Simulation summary

## PtPdGeSi [Pmn21]
GGA-PBE results
density of states within about 0.2 eV of the Fermi level: 0.268 states/eV per atom

## C15 ScAl2 [Fd-3m], -1.5% uniaxial strain along [111]
GGA-PBEsol results
density of states within about 0.2 eV of the Fermi level: 0.605 states/eV per atom
energy relative to the unstrained cell: 2.083 meV/atom
uniaxial stress, positive in tension: -2.607 GPa

## ordered GaP0.5Sb0.5 [P3m1]
PBE+SOC results
remark: doubtful
density of states within about 0.2 eV of the Fermi level: 0.040 states/eV per atom

## LaGa2 [P6/mmm], on the lattice of YGa2
WC results
density of states within about 0.2 eV of the Fermi level: 0.640 states/eV per atom
mean Fermi velocity: 4.221 10⁵ m/s

## CuAuSb [P4/nmm]
GGA-PBEsol results
density of states within about 0.2 eV of the Fermi level: 0.319 states/eV per atom

## Mo2W [P-3m1], -0.5% (0001) biaxial strain
GGA-PBEsol results
density of states within about 0.2 eV of the Fermi level: 0.557 states/eV per atom
mean Fermi velocity: 7.648 10⁵ m/s
energy relative to the unstrained cell: 1.136 meV/atom
mean in-plane stress, positive in tension: -2.206 GPa

## hexagonal close-packed magnesium metal
r²SCAN results
density of states within about 0.2 eV of the Fermi level: 0.384 states/eV per atom
mean Fermi velocity: 9.350 10⁵ m/s

## GaNaSSe, two-dimensional crystal
MS2 results
density of states within about 0.2 eV of the Fermi level: 1.409 states/eV per atom

## Ti2YLuO6 [P4/mmm], lattice fixed to that of LuYAl2O6
GGA-PBEsol results
density of states within about 0.2 eV of the Fermi level: 0.308 states/eV per atom

## NaPt3Al [P6/mmm], +2% uniaxial strain along [0001], other dimensions held
TPSS results
remark: doubtful
density of states within about 0.2 eV of the Fermi level: 0.338 states/eV per atom

## InNi2Au2 [P3m1]
GGA-PBEsol results
density of states within about 0.2 eV of the Fermi level: 0.987 states/eV per atom
spin polarisation near the Fermi level: -46.67 %
largest spin moment on one atom: 0.605 μB

## AuAgZn2 [Fm-3m]
vdW-DF-cx results
density of states within about 0.2 eV of the Fermi level: 0.237 states/eV per atom
mean Fermi velocity: 14.27 10⁵ m/s
shear modulus (Hill average): 25.99 GPa
Young's modulus (Hill average): 72.95 GPa
elastic constant C11: 133.0 GPa
elastic constant C12: 121.9 GPa

## PdFe7 [Cmmm], ε_[100] = +1%, uniaxial
GGA-PBE results
density of states within about 0.2 eV of the Fermi level: 0.935 states/eV per atom
spin polarisation near the Fermi level: 2.31 %
largest spin moment on one atom: 2.690 μB
energy relative to the unstrained cell: 0.372 meV/atom
uniaxial stress, positive in tension: 0.768 GPa

## WMo2C3 [P-6m2], +2% uniaxial strain along [1-100]
revTPSS results
density of states within about 0.2 eV of the Fermi level: 0.198 states/eV per atom
energy relative to the unstrained cell: 7.429 meV/atom
uniaxial stress, positive in tension: 11.56 GPa

## bcc rubidium
GGA-PBEsol results
density of states within about 0.2 eV of the Fermi level: 0.891 states/eV per atom
mean Fermi velocity: 7.336 10⁵ m/s
shear modulus (Hill average): 0.94 GPa
Young's modulus (Hill average): 2.57 GPa
elastic constant C11: 3.36 GPa
elastic constant C12: 2.82 GPa
measured: shear modulus = 0.91 GPa (bcc, 298 K, annealed), Young's modulus = 2.35 GPa (bcc, 298 K), C11 = 2.96 GPa (cubic, single crystal, 170 K), C12 = 2.5 GPa (cubic, single crystal, 170 K)

## VNbN2 [Pmma]
GGA-PBEsol results
density of states within about 0.2 eV of the Fermi level: 0.335 states/eV per atom

## TaBaO3 [Pm-3m]
GGA-PBEsol results
density of states within about 0.2 eV of the Fermi level: 0.232 states/eV per atom
shear modulus (Hill average): 100.5 GPa
Young's modulus (Hill average): 257.5 GPa
elastic constant C11: 384.1 GPa
elastic constant C12: 102.0 GPa
elastic constant C44: 79.88 GPa

## SnRuSr2O6 [I4/m], pressure: 2.5 GPa
optB88-vdW results
density of states within about 0.2 eV of the Fermi level: 0.507 states/eV per atom
spin polarisation near the Fermi level: -99.73 %
largest spin moment on one atom: 1.375 μB

## Ti2Pt [Fm-3m]
SCAN results
density of states within about 0.2 eV of the Fermi level: 0.864 states/eV per atom

## MoZrN2 [P-3m1], +1% (0001) biaxial strain
GGA-PBE results
remark: doubtful
density of states within about 0.2 eV of the Fermi level: 0.364 states/eV per atom

## Co3Fe3Si2 [R3m], (0001) in-plane biaxial strain of +1%, no out-of-plane cell relaxation
BLYP results
density of states within about 0.2 eV of the Fermi level: 0.473 states/eV per atom
spin polarisation near the Fermi level: -10.82 %
largest spin moment on one atom: 2.748 μB

## Ga2In2SeTe3 [Pmm2], pressure: 3 GPa
GGA-PBEsol results
density of states within about 0.2 eV of the Fermi level: 0.383 states/eV per atom

## IrNiSi2 [P4mm]
RPBE results
density of states within about 0.2 eV of the Fermi level: 0.410 states/eV per atom
mean Fermi velocity: 4.356 10⁵ m/s

## AlNbAs2Br2 [P2/m]
r2SCAN+rVV10 results
density of states within about 0.2 eV of the Fermi level: 0.452 states/eV per atom

## CuPtV2Sc2 [P4/mmm], pressure: 8 GPa
optB88-vdW results
density of states within about 0.2 eV of the Fermi level: 0.904 states/eV per atom

## AlPtZrHf [F-43m]
GGA-PBEsol results
density of states within about 0.2 eV of the Fermi level: 1.543 states/eV per atom
mean Fermi velocity: 2.434 10⁵ m/s

## NiCoIrSi6 [P3m1]
vdW-DF results
density of states within about 0.2 eV of the Fermi level: 0.236 states/eV per atom

## A15 Mo3Pt [Pm-3n]
GGA-PBEsol results
density of states within about 0.2 eV of the Fermi level: 1.064 states/eV per atom

## Ni2PtCo [C2/m]
optB86b-vdW results
density of states within about 0.2 eV of the Fermi level: 1.311 states/eV per atom
mean Fermi velocity: 2.487 10⁵ m/s
spin polarisation near the Fermi level: -72.08 %
largest spin moment on one atom: 1.728 μB

## Ta2WPtSi4 [Pm]
GGA-PBE results
density of states within about 0.2 eV of the Fermi level: 0.586 states/eV per atom

## bct tin [I4/mmm]
LDA+SOC results
density of states within about 0.2 eV of the Fermi level: 0.534 states/eV per atom
mean Fermi velocity: 14.95 10⁵ m/s
shear modulus (Hill average): 12.51 GPa
Young's modulus (Hill average): 35.02 GPa
elastic constant C11: 63.17 GPa
elastic constant C12: 51.55 GPa
measured: Sn (tetragonal, I41/amd): shear modulus = 18.4 GPa; Sn (β (tetragonal), I41/amd): Young's modulus = 44 GPa

## ordered In0.75Al0.25P [Pmmm]
GGA-PBEsol results
density of states within about 0.2 eV of the Fermi level: 0.331 states/eV per atom